According to PBEsol ΔSCF on r2SCAN+rVV10 geometries, a surface Mo atom (bonded to 10 Mo, and to N of the adsorbate; level with the adsorbate-free surface's top heavy atom; one of 2 alike) beside intact adsorbed NO on bare Mo(110) (coverage 0.89 per nm²) has a core-level Mo 3d5/2 binding energy (from the Fermi level, calibrated to one measured line) of 227.74 eV and a core-level Mo 3d5/2 binding-energy shift (relative to the substrate's own line) of -0.15 eV. At the one-shot HSE06 on r2SCAN+rVV10 orbitals and geometries level, a substrate-free SnO₂ film (tetragonal rutile, P42/mnm) with (100) orientation and 2 layers of cations (bare) (remark: not checked against measurements) shows a surface energy (mean of both faces) of 1.33 J/m2 and an energy relative to the bulk rutile (P42/mnm) phase of 1262.9 meV per cation. According to rev-vdW-DF2, the BI₃/Cu(111) adsorption system (remark: some starts fell apart, so it may be short-lived) has a zero-point energy change on adsorption of -0.02 eV, a net Bader charge on the adsorbate of -0.39 e, a work function change on adsorption (one adsorbate per 0.9 nm²) of -0.62 eV and a highest harmonic wavenumber of the adsorbate of 392 cm-1. According to ωB97M-V//ωB97X-D3(BJ), gaseous Sn(SiH3) (name: (silyl)tin) has a change in the cation's energy on relaxing from the neutral's geometry of -0.10 eV and a change in the anion's energy on relaxing from the neutral's geometry of -0.09 eV. At the r2SCAN+rVV10 level, the reaction B-N + HF → B-F + H-N of one molecule with one B-N bond in amorphous SiBCN with 8% H (modelled as Si28B24N54C8H10) (at one 1.46 Å bond picked as typical, with the attacked B bonded to 3 N, and the leaving N to 1 B and 2 Si at angles of 81° and 83° to the bond) (remark: this method missed its lab check on reaction energies; the glass is a bond-switching model; other bonds change too; this glass's gap and easiest reactions may be those of defects) shows a free energy of reaction (each gas at 1 bar, 25 °C) of -0.54 eV, a free energy of reaction (each gas at 1 bar, 400 °C) of 0.06 eV and a free energy of reaction (each gas at 1 bar, 900 °C) of 0.85 eV. According to PBEsol ΔSCF on r2SCAN+rVV10 geometries, a C atom (bonded to 3 H and In; C-In 2.18 Å) of intact adsorbed InMe3 on clean m-HfO₂(-111) (coverage 0.76 per nm²) (remark: not checked against measurements) has a core-level C 1s binding-energy shift (relative to C bonded to 3 H and In in gaseous InMe3) of -0.66 eV. At the r2SCAN on HSE06 geometries level, boron at the gallium position in gallium(III) nitride (GaN) (charge +1, spin 1/2, about C3v symmetry, nucleus: B with 3 N at 1.53 Å, part of the defect, 2.75 Å from the atom with the most spin) shows a quadrupole coupling eQVzz/h of ¹¹B of 3.64 MHz and a net spin on the atom (in its Voronoi cell) of -0.004 electrons. According to HSE06, the complex formed by oxygen in an interstitial position and phosphorus at the silicon position in 4H-silicon carbide (4H polytype, charge 0, spin 1/2, on the hexagonal site of Si, about Cs symmetry, nucleus: Si with 4 C at 1.84 to 1.88 Å, 2.75 Å from the atom with the most spin) (remark: this charge is never the stable one) has a net spin on the atom (in its Voronoi cell) of 0.027 electrons, a net s spin on the atom (in its PAW sphere) of 0.002 electrons and a net d spin on the atom (in its PAW sphere) of 0.005 electrons. At the ωB97M-V//ωB97X-D3(BJ) level, the gas-phase dissociation HfCp(OMe)⁻ → Hf(OMe) + Cp⁻ (remark: not checked against measurements) shows a dissociation energy at 0 K of 2.73 eV. According to harmonic transition-state theory on optB88-vdW//rev-vdW-DF2, the reaction cyclo[CH2CH2CH2CHCHCH]* → chd* + H* on Mo/N-terminated β-Mo2N(001) (chd: 1,3-cyclohexadiene) (remark: the same calculation in rev-vdW-DF2 missed its lab check on barriers) has a log10 of the forward rate constant in s⁻¹ (200 °C) of 10.1, a log10 of the forward rate constant in s⁻¹ (300 °C) of 10.7, a log10 of the forward rate constant in s⁻¹ (400 °C) of 11.1 and a log10 of the backward rate constant in s⁻¹ (300 °C, per site at unit coverages) of 6.5. At the HSE06 level, tungsten at the aluminum position in B3 aluminium phosphide (with the pure elements as reservoirs) (remark: a hybrid suits this metal reservoir poorly; not checked against measurements) shows a formation energy with Fermi level in mid gap of 3.52 eV, a most stable charge with Fermi level in mid gap of 1 e, a formation energy with Fermi level at valence band top (charge +2) of 2.34 eV, a formation energy with Fermi level at valence band top (charge +1) of 2.38 eV, a formation energy with Fermi level at valence band top (charge 0) of 4.02 eV and a formation energy with Fermi level at valence band top (charge -1) of 6.26 eV. According to ωB97M-V with measured sublimation enthalpies, the reaction RuCp2(g) + 20 N2O(g) → Ru(s) + 10 CO2(g) + 5 H2(g) + 20 N2(g) (remark: this method missed its lab check) has a reaction enthalpy at 298 K of -60.89 eV.